rev-vdW-DF2 predicts that the band of the Mo-O stretch of O bonded to Mo and W (mixed with the W-O stretch of O bonded to Mo and W; one mode per cell) at the reacting site before the step MoO2Cl* → MoO2* + Cl* (earlier: MoO2Cl2 dissociates at its bond to Cl) on W(110) (clean) (1.1 nm² cell) (remark: not checked against measurements; other bonds also changed, which the equation doesn't show) has an IR intensity per cell with the field normal to the surface of 2.5 km/mol.
DD-PBE0 on HSE06 geometries gives the Cl_{O}–Li_{Ga} complex in β-Ga2O3 [C2/m] (charge +1, spin 1, on the Ga site with 4 O at a mean 1.84 Å and the O site with 3 Ga at a mean 1.91 Å, about Cs symmetry, nucleus: Cl with 1 Li at 2.24 Å and 2 Ga at 2.35 Å, part of the defect, 3.01 Å from the atom with the most spin) (remark: the isotropic part lacks core polarization) a ³⁵Cl isotropic hyperfine coupling constant of 1.70 MHz and a ³⁵Cl dipolar hyperfine constant T (A∥ = a_iso + 2T) of 1.75 MHz.
PW6B95-D3(BJ)//ωB97X-D3(BJ) gives gas-phase ligand exchange between AlH(CH3)Cl and BH3 to form AlH2Cl and BH2CH3 (remark: not checked against measurements) an enthalpy of reaction at 298 K of -7.8 kJ/mol.
hybrid DFT (HSE06) predicts that Bi on Ca's site in CaF2 [Fm-3m] has a dNN(Bi–F) at q = -2 of 2.27 Å, a bismuth displacement from the lattice site in the -2 charge state of 0.74 Å, a dNN(Bi–F) at q = -3 of 2.39 Å and a bismuth displacement from the lattice site in the -3 charge state of 0.91 Å.
transition-state theory on ωB97M-V//r²SCAN+rVV10 predicts that the reaction H2(g) + C2H5* → H* + C2H6(g) (exchange with a surface group; the molecule's H atom bonds to the surface group's C atom, and the rest of the molecule stays on the surface) at a surface In atom on InN(0001) surface with spectator H adatoms away from the reaction site (H on three top atoms in four, a neighbouring In bears H, 1.30 nm² cell) (remark: not checked against measurements) has a log10 of the reaction rate per free site in s⁻¹ from the gas at 1 Torr and 400 °C of -4.3, a log10 of the reaction rate per free site in s⁻¹ from the gas at 1 Torr and 550 °C of -2.9 and a log10 of the reaction rate per free site in s⁻¹ from the gas at 1 Torr and 700 °C of -1.9.
RPBE predicts that Co diffusion along the [1-100] symmetric tilt boundary with a (11-22) boundary plane in hcp Ru (remark: the same calculation in r2SCAN missed its lab check) has a ΔE_sub of Co relative to the most stable Co state there of 0.00 eV, an energy of the Co–vacancy complex on Ru sites above the most stable Co configuration there of 2.13 eV and an energy penalty for Co as an interstitial or interstitialcy relative to its most stable state there of 2.39 eV.
hybrid DFT (HSE06) gives F on O's site next to Hf on Si's site in α-quartz SiO2 [P3221] (charge 0, spin 1/2, about C1 symmetry, nucleus: F with 1 Hf at 1.99 Å and 1 Si at 2.18 Å, part of the defect, 2.18 Å from the atom with the most spin) (remark: this charge is never the stable one) a net spin within the atom's Voronoi cell of 0.131 electrons, a s-orbital spin population in the atom's PAW sphere of 0.005 electrons and a p-orbital spin population in the atom's PAW sphere of 0.088 electrons.
ωB97X-D3(BJ) gives the transition state of the gas-phase protolysis Pt(MeCp)(CH3)3 + (CH3)2NNH2 → Pt(CH3N(CH3)NH)(MeCp)(CH3)2 + CH4 (singlet path) a bond-breaking Pt···C distance of 2.34 Å, a Mayer bond order of the breaking Pt–C bond of 0.46, a bond-breaking H···N distance of 1.30 Å, a Mayer bond order of the breaking H–N bond of 0.36, an interatomic distance R(Pt-N) of the incipient bond of 2.14 Å and a Mayer bond order (MBO) of the Pt–N bond being formed of 0.61.
DFT (r2SCAN) gives an O atom (bonded to 2 In, 1 Ga and 1 Zn; 3.14 Å from the defect) at interstitial H (charge +1; as a hydroxyl; nearest metals Ga at 2.3 Å, Ga at 2.5 Å, Ga at 2.5 Å, Ga at 2.9 Å and Zn at 3.0 Å) in In-Ga-Zn oxide (amorphous, 2:3:1 metal atomic ratio) (remark: not checked against measurements; a learned potential made the glass; includes a lasting rearrangement of the glass; without the cell's charged background, about 0.2 eV higher per unit of positive charge; with the core hole its sign may differ) an initial-state O 1s core-level shift (CLS) from the mean O binding energy in the defect-free film of 0.48 eV and an initial-state contribution to the O 1s binding energy shift, referenced to the same atom with no defect present of 0.35 eV.
DFT (r2SCAN) predicts that the C_{O} defect in α-Al2O3 has a dNN(C–O) at q = +6 of 1.18 Å, a carbon displacement from the lattice site in the +6 charge state of 2.15 Å, a dNN(C–O) at q = +5 of 1.25 Å and a carbon displacement from the lattice site in the +5 charge state of 1.66 Å.
HSEsol predicts that Al on Si's site next to P on Si's site in ZrSiO4 [I41/amd] (in its lowest form at each charge) (remark: the supercell may bias an open shell's anisotropy; not checked against measurements) has a lowest principal value of the defect elastic dipole, q = +1, Fermi energy at the valence-band maximum (expansion positive) of 1.2 eV, an intermediate principal double-force moment of the defect (elastic dipole, positive = expansive), charge +1, Fermi level at the top of the valence band of 6.0 eV and a P1 in the +1 charge state for EF = Ev (elastic dipole principal values ordered P1 ≥ P2 ≥ P3, positive for dilatation of the crystal) of 8.0 eV.
hybrid DFT (HSE06) predicts that the Sc_{Ga}–N_{i} complex in GaN (charge 0, spin 1/2, about C1 symmetry, nucleus: Ga with 4 N at 1.93 to 1.96 Å, 4.48 Å from the atom with the most spin) has a ⁶⁹Ga quadrupolar coupling constant CQ of 5.33 MHz, an asymmetry parameter η of 0.79, a net spin within the atom's Voronoi cell of 0.002 electrons, a s-orbital spin population in the atom's PAW sphere of 0.001 electrons and a p-orbital spin population in the atom's PAW sphere of 0.002 electrons.
r²SCAN+rVV10 gives one He atom in amorphous SiOₓ with x = 1.75 (modelled as Si40O70) (at one cell's bottleneck, in a ring of 8 Si and 8 O atoms, centred 2.39 Å from the nearest atom of the undisturbed glass, closest contact He to O 2.48 Å, at the transition state) (remark: the glass is a bond-switching model) a highest harmonic eigenfrequency of the guest with the glass immobilised of 310 cm^-1 and a 2nd highest harmonic vibrational wavenumber of the guest in the rigid glass of 180 cm^-1.
optB88-vdW//rev-vdW-DF2 predicts that IrCp(cyclo[CCH2CH2CHCHCH2CH2CH]) adsorbed on Ir(100) (remark: the same calculation in rev-vdW-DF2 missed its lab check; an adsorbate's ring lies on the surface, and has nearly left its metal) has an E_f [reference phases: Ir(s), CH4(g), H2(g)] of 10.02 eV.
RPBE ΔSCF on r²SCAN+rVV10 geometries predicts that a surface Mo atom (bonded to O and 10 Mo, and to Cl of the adsorbate; 1.1 Å below the adsorbate-free surface's top heavy atom; one of 3 alike) beside intact adsorbed WCl5 on Mo(110) slab with a p(2×1) array of O adatoms in threefold-coordinated hollows (½ monolayer) (coverage 0.89 per nm²) (remark: its lab check passed, but had no case like this; partly dissociated, with a bond stretched by over 18%; at best metastable, as a reacted form is lower) has a BE(Mo 3d5/2) relative to the Fermi edge with single-line experimental calibration of 228.04 eV and a ΔBE(Mo 3d5/2) vs. the substrate peak of 0.15 eV.
rev-vdW-DF2 predicts that the reaction dmap* → CH3N(CH3)CH2C(CH3)O* + H* on Ni-terminated δ-Ni2Si(100) (axes b < a < c) precovered with 15.3 Si per nm² (1.05 nm² cell, dmap: 1-dimethylamino-2-propoxide) (remark: not checked against measurements; the surface itself rearranges) has a reaction energy with each species adsorbed separately of 0.14 eV.
DFT (r2SCAN) predicts that an O atom (neighbours Zn at 1.91 Å (which has 4 O), Zn at 1.96 Å (3 O), Zn at 2.00 Å (4 O), Zn at 2.14 Å (4 O); 2.91 Å from the defect) at an O vacancy (charge +2; the missing O was bonded to 3 Zn; nearest metals Zn at 1.8 Å, Zn at 1.9 Å, Ga at 3.0 Å, Ga at 3.1 Å and Ga at 3.2 Å) in Ga-Zn-O in the amorphous phase (Ga:Zn at. ratio 1:2) (remark: not checked against measurements; a learned potential made the glass; includes a lasting rearrangement of the glass; without the cell's charged background, about 0.2 eV higher per unit of positive charge; with the core hole its sign may differ) has an initial-state O 1s core-level shift (CLS) from the mean O binding energy in the defect-free film of 0.23 eV and an initial-state contribution to the O 1s binding energy shift, referenced to the same atom with no defect present of 1.00 eV.
r²SCAN-D4/SMD//B3LYP-D4 with no outer waters predicts that the aqueous conversion of [Ce(C10H13N2O8)(H2O)2] (distorted dodecahedral, doublet, ligand bound by 2 amine N and 4 carboxyl O, protonated at carboxyl O) to [Ce(C10H13N2O8)] (octahedral, doublet, ligand bound by 2 amine N and 4 carboxyl O, protonated at carboxyl O) (balanced by liquid water; ligand, in any protonation state: ethylenediaminetetraacetate) (remark: not checked against measurements; Ce's f orbital was held fixed, which can move it by several kJ/mol) has a ΔG°(25 °C) of 15.8 kJ/mol.
rev-vdW-DF2//r²SCAN+rVV10 gives the etch step *ZrBr + HBr(g) → *ZrBr-Br + H (on 1 O), where Br is shared with Zr (HBr splitting its H-Br bond; once the site has reacted with 1 HBr) on bare monoclinic ZrO2(001) slab (1.07 nm² cell) (remark: not checked against measurements; the surface is metastable, as it has a lower form) a ΔE_ads prior to reaction (< 0 when bound) of -0.43 eV and a product energy relative to the separated reactants of -1.17 eV.
ωB97M-V/SMD//B3LYP-D4 gives the fourth transition state in the aqueous cleavage of the Hf-O bond of Hf(OSiH3)2(OH)-OSiH3 (a cluster model of a silicate of Hf) by HF2⁻ (3 further explicit waters, etchant at 1 mol/L, a path on which the metal first binds the new group; at this point: Hf-O breaks) a Wiberg bond index of the Hf–O bond to the leaving group of 0.05, an IAO net charge q(Hf) of the central atom of 1.81 e and an IAO partial charge of the leaving oxygen atom of -0.89 e.
HSE06//r²SCAN+rVV10 predicts that the clean p(2×2)-reconstructed Ge(100) surface with asymmetric (buckled) dimers after uptake of 7.8 Cl atoms/nm² (1.28 nm² cell) (remark: a rebuilt layer, which a real surface needn't reach; r2SCAN+rVV10 missed its lab check on level shifts) has a valence band maximum of the slab's upper half relative to vacuum of -6.66 eV and a local LUMO energy in the slab's upper half (vacuum level as zero) of -5.36 eV.
DFT (r2SCAN) gives an excess oxygen atom in a-Ta39Al14N47 (mean over cells, most stable site half filled in equilibrium with ideal triplet O2 gas) (remark: not checked against measurements; a most stable site has a host atom moved to another place, and a lower one may have been missed; the glass itself settled at a site, which makes this unsure; a learned potential made the glass) a log₁₀ P (gas pressure P in bar) at 25 °C of -149.0, a log₁₀ P (gas pressure P in bar) at 100 °C of -117.1 and a log₁₀ P (gas pressure P in bar) at 400 °C of -60.6.
ωB97M-V/SMD//B3LYP-D4 predicts that the reaction Si(CH3)(OH)2-NHSiH3 + HF + HCl (aq, Si-N cleavage, SiCN cluster model) (3 further explicit waters, etchant at 1 mol/L, its parts already together, associative path) (remark: this method missed its lab check; in ωB97M-V/SMD it lies below a neighboring minimum, so is no barrier from that side) has a ΔG_TS2 relative to the free reactants (Si-N breaking, T = 25 °C) of -12.4 kJ/mol.
r²SCAN+rVV10 predicts that the etch step (*O)Si(OH)3 + H2O(g) → *OH + Si(OH)4(g) (H2O breaking the last Si-O back bond, with a neighbouring group of the surface as the proton's relay; once the site has reacted with 2 H2O) on amorphous Si2N2O with 1.7 NH2, 3.4 OH and 3.4 NH per nm² (at the Si that starts bonded to O at 1.62, O at 1.63, O at 1.63 and O at 1.68 Å, whose 1.68 Å bond breaks, 1.18 nm² cell) (remark: this method missed its lab check on barriers; a barrierless path may exist; a higher saddle may lie on the way; its edge-sharing tetrahedra may be unusually reactive; one patch of a glass that a learned potential made; one site of one small amorphous model; the saddle covers only a later part of the step; the surface is metastable, as it has a lower form) has an activation energy from the adsorbed state of 0.77 eV and a saddle-point energy relative to the separated-reactant asymptote of 0.07 eV.